First-principles data

- ordered Zn0.25Cd0.75Se in P-43m: MS2 (remark: doubtful: it includes the strain energy of another functional's geometry) enthalpy of mixing ΔH_mix from the F-43m end members ZnSe and CdSe 8.958 meV/atom
- ordered Zn0.5Cd0.5Se in P-4m2: Stillinger-Weber (force field) enthalpy of mixing ΔH_mix from the F-43m end members ZnSe and CdSe 14.24 meV/atom